Simulation summary

Within HSE06, Ta2Mn3Si(10-10) (P63/mmc, no. 194) (4.2 Å film) (remark: doubtful) is found to have a work function Φ of 4.38 eV.
A (101)-oriented film of Ta2Al (about 10 Å thick, with Ga for the outermost Al) was studied in HSE06, where its work function Φ equals 4.09 eV.
WRhPt(100) (Imm2, no. 44) (5.5 Å film) was studied in r2SCAN, where its work function Φ equals 4.64 eV.
Within optPBE-vdW, a (110)-oriented film of Ta3Cr (about 9 Å thick, with Mn for the outermost Cr) is found to have a work function Φ of 4.70 eV.
Sr2Pt2Sn(100) (C2/c, no. 15) (9.8 Å film) was studied in HSE06, where its work function Φ equals 2.64 eV.
TaCoCuAl(110) (P4mm, no. 99) (9.9 Å film) was studied in TASK, where its work function Φ equals 4.18 eV.
Within WC, MgSc2Hf(110) (P4/mmm, no. 123) (6.8 Å film) is found to have a work function Φ of 2.75 eV.
Within PBEsol, Pt3Ni5(11-20) (R3m, no. 160) (6.6 Å film) is found to have a work function Φ of 4.93 eV.
Ta2NbC3(001) (Cmcm, no. 63) (6.7 Å film) was studied in LDA, where its work function Φ equals 3.93 eV.
Within HSE03, a (10-10) film of MgIn2As2 (about 10 Å thick (on the ordered crystal's own axes)) is found to have a work function Φ of 5.02 eV.
MnIr2Al4(0001) (R-3m, no. 166) (13.4 Å film) was studied in HSE06, where its work function Φ equals 3.92 eV.
Fe2Co(10-10) (P-3m1, no. 164) (10.3 Å film) was studied in r2SCAN+rVV10, where its work function Φ equals 4.42 eV.
Within r2SCAN, Rh4NiZn(010) (C2/m, no. 12) (11.8 Å film) is found to have a work function Φ of 4.26 eV.
Within HSEsol, ScPd2Cu(100) (I4/mmm, no. 139) (4.0 Å film) is found to have a work function Φ of 4.01 eV.
The (100) surface of CaRuCoSi2 (I-4m2) (12.0 Å film) was studied in MS-B86bl, where its work function Φ equals 4.04 eV.
Within PBEsol, ScZrP2(11-20) (R-3m, no. 166) (7.4 Å film) is found to have a work function Φ of 4.07 eV.
A (110)-oriented film of indium antimonide (InSb) (about 8 Å thick, with P for the outermost Sb) was studied in HISS (remark: doubtful: this k-mesh is coarse for a metal), where its work function Φ equals 5.15 eV.
Within r2SCAN, Cs2NaTiBr6(110) (Fm-3m, no. 225) (15.4 Å film) (remark: doubtful: the run may have ended in a false, metastable or unconverged electronic or spin state) is found to have a work function Φ of 4.68 eV.
The (001) surface of CeRuSn (C2/m) (19.2 Å film) was studied in r2SCAN+SOC, where its work function Φ equals 4.12 eV.
Ti3Zn2O(001) (P4132, no. 213) (6.7 Å film) was studied in HSE06, where its work function Φ equals 3.70 eV.
A (100)-oriented film of Ta6Ru5Rh (about 12 Å thick ({110} on the underlying tetragonal axes), with Fe for the outermost Ru) was studied in HSE03 (remark: doubtful), where its work function Φ equals 4.36 eV.
A (11-20)-oriented film of Mg4PtPdGe2 (about 9 Å thick, with Cd for the outermost Mg) was studied in PBEsol, where its work function Φ equals 4.45 eV.
Within r2SCAN+D3(BJ)-ATM, the (110) surface of YAu8Al2 (C2/m) (12.1 Å film) is found to have a work function Φ of 4.74 eV.
Within HSE06, NbRh2Al3(110) (P4/mmm, no. 123) (4.2 Å film) (remark: doubtful: the k-mesh, or the interpolation on it, may be too coarse) is found to have a work function Φ of 4.42 eV.
ordered W0.5Mo0.5GeSi(110) (P4/mmm, no. 123) (9.2 Å film) was studied in rev-vdW-DF2, where its work function Φ equals 4.55 eV.
Within PBEsol, TaMoN2(11-20) (P-3m1, no. 164) (4.3 Å film) is found to have a work function Φ of 4.05 eV.
Within r2SCAN, the (100) surface of Y3IrO (Cmcm) (5.5 Å film) is found to have a work function Φ of 3.14 eV.
Within rMS-RPBEl, Ti6C2O(001) (P42/mnm, no. 136) (18.3 Å film) is found to have a work function Φ of 2.98 eV.
Within r2SCAN, a (100)-oriented film of CaIrSn (about 11 Å thick (on the ordered crystal's own axes), with La for the outermost Ca) is found to have a work function Φ of 3.05 eV.
Within r2SCAN, the (100) surface of Cs2TcBr4I2 (I4/mmm) (11.7 Å film) is found to have a work function Φ of 5.56 eV.
Within HSE06, the (001) surface of HfPdSi (Pnma) (7.5 Å film) is found to have a work function Φ of 3.89 eV.
Within r2SCAN+rVV10, TiAg2Al(110) (P4/mmm, no. 123) (6.3 Å film) is found to have a work function Φ of 4.35 eV.